First-principles data

β-Si3N4 (#176), Re-for-Si substitution, charge +1, spin 1, about Cs symmetry, nucleus: N with 2 Si at 1.73 to 1.74 Å and 1 Re at 1.90 Å, 1.9 Å from the atom with the most spin, mean of 2 alike | r²SCAN on HSE06 geometries (remark: in a test radical the isotropic part was over 25% off the all-electron value) | a_iso(¹⁴N): 2.00 MHz | dipolar hyperfine coupling T of ¹⁴N (A∥ = A_iso + 2T): 2.98 MHz
dissociation of adsorbed PH2 into adsorbed PH and H on Pt(111) | rev-vdW-DF2 | P–H distance in the transition state, breaking bond: 1.50 angstrom | TS imaginary mode frequency with a frozen slab (absolute value): 278 1/cm | Bader charge on the adsorbate in the transition state (net): 0.41 e | zero-point energy contribution to the forward activation barrier: -0.07 eV
CaF2 (#225), defect pair of a F-site vacancy and an Y-for-Ca substitution, ground-state configuration in each charge state | r²SCAN (remark: not checked against measurements) | relaxation volume (charge state +1, electron reservoir at the VBM): 0.7 Å3 | relaxation volume ΔV_rel of the +1 charge state, Fermi energy at the conduction band edge: 11.5 Å3
RuCl4* → RuCl3* + Cl* on Ru(0001) precovered with 4.9 C2H5/nm², lateral cell area: 1.02 nm² | rev-vdW-DF2 (remark: the layer has a lower arrangement that the search missed; the barrier may be too high, as the path starts above the reactants' lowest state; the layer rearranges into a higher form than its reference, and a lower one may exist; the search may have missed a lower arrangement of the layer) | Ru–Cl distance in the transition state, breaking bond: 2.83 angstrom | TS imaginary mode frequency with a frozen slab (absolute value): 89 1/cm | Bader charge on the adsorbate in the transition state (net): -1.28 e | zero-point energy contribution to the forward activation barrier: -0.01 eV
Ta5N6 (P63/mcm), Y on Ta's site, the lowest of the inequivalent sites | RPBE on r²SCAN geometries (remark: not checked against measurements) | defect formation energy of dissolved Y, chemical potentials fixed by bulk Y and bulk Ta: -1.26 eV
hydroxylated monoclinic HfO2(001), with 7.6 bridging OH per nm², Ta atom (in C8H24N4Ta; bonded to 4 N, and to 3 O of the surface) of the adsorbed product of the step O-H* + Ta(NMe2)5 → O-Ta(NMe2)4* + HNMe2, coverage 0.95 per nm² | HSE06 ΔSCF on r²SCAN+rVV10 geometries (remark: not checked against measurements; the product may have lower forms; less sure for a transition metal in a compound) | Ta 4f7/2 binding energy shift with respect to the Ta atom bonded to 5 N in Ta(NMe2)5 vapour: 1.14 eV
Ru2Si (#62), unsupported 0.8-nm-thick nanosheet with (010) faces, made, at 300 K, for charge transport in the [100] direction in a slab of 4 atomic planes | r²SCAN (remark: not checked against measurements) | width-normalised ballistic conductance for a chemical potential shift of -0.2 eV: 3.21 G₀/nm | width-normalised ballistic conductance for a chemical potential shift of -0.1 eV: 3.70 G₀/nm | width-normalised ballistic conductance for a chemical potential shift of +0.1 eV: 4.00 G₀/nm | width-normalised ballistic conductance for a chemical potential shift of +0.2 eV: 4.40 G₀/nm
wurtzite AlN (P63mc), Be on Al's site next to S on N's site, charge +1, spin 1/2, about Cs symmetry, nucleus: Al with 4 N at 1.89 to 1.90 Å, 1.9 Å from the atom with the most spin | HSE06 | quadrupole coupling constant CQ(²⁷Al): 3.36 MHz | asymmetry parameter of the electric-field-gradient (EFG) tensor: 0.28 | atomic spin population (Voronoi partitioning): -0.004 electrons | site-projected net spin of s character (PAW sphere): -0.003 electrons | PAW-sphere p spin population of the atom: -0.005 electrons | Nd↑ − Nd↓ in the atom's PAW sphere: 0.003 electrons
α-cristobalite SiO2(101) with 4.9 OCH3 per nm², etch step (*O)3Si(OCH3) + HF(g) + NH3(g) → (*O)2SiF(OCH3) + *OH + NH3(g) (HF breaking the Si-O back bond, with NH3 as the proton's relay), 1.63 nm² cell | RPBE//r²SCAN+rVV10 (remark: not checked against measurements; a better way to the gas may need less) | desorption energy E_des of the volatile product: 0.01 eV
activated complex in the gas-phase protolytic reaction Ti(CH3)Cl3 + HN(CH3)2 → Ti(N(CH3)2)Cl3 + CH4, singlet pathway | ωB97X-D3(BJ) | length of the Ti-C bond being cleaved: 2.35 angstrom | Mayer bond order for the Ti-C bond being cleaved: 0.64 | length of the H-N bond being cleaved: 1.29 angstrom | Mayer bond order for the H-N bond being cleaved: 0.36 | distance between the Ti and N atoms of the bond being made: 1.99 angstrom | BO_Mayer(Ti–N) of the forming bond: 0.72
ordered Mg0.25Zn0.75Se (#215), Al interstitial, alloy with an ordered atomic arrangement | r²SCAN | Bader charge on Al for defect charge state q = +3: 2.28 e
MoO2F2* + Al* → MoO2F* + AlF* over Mo(110) at an Al precoverage of 14.3 per nm², lateral cell area: 1.12 nm² | optB88-vdW//rev-vdW-DF2 (remark: the same calculation in rev-vdW-DF2 missed its lab check on clean surfaces' barriers; an adsorbed state may be short-lived; it may split as it lands; the path may rise further; only an estimate, as no saddle converged; further bonds break past the saddle) | activation barrier with respect to the separately adsorbed reactants: 0.86 eV